First-principles data

With r2SCAN, we obtain for Li3SnSb3Te7 (R3) an electron band mass of 0.23 m₀. With r2SCAN+rVV10, we obtain for Na2Li(SH)3 (Cm) an electron band mass of 0.50 m₀. With r2SCAN+rVV10, we obtain for CsSnSe3 (P-1) an electron band mass of 0.61 m₀. Calculations on LiLuNiSn intermetallic (F-43m) with r2SCAN+rVV10 yield an electron band mass of 0.73 m₀. With r2SCAN, we obtain for KLiCd3O4 (Cm) an electron band mass of 0.29 m₀. With r2SCAN, we obtain for PbInBr3 (Cmcm) an electron band mass of 0.46 m₀. With r2SCAN+rVV10, we obtain for YP12I3 (P-1) an electron band mass of 0.31 m₀. Calculations on CuSe2Br (P2_1/c) with r2SCAN+rVV10 yield an electron band mass of 1.11 m₀.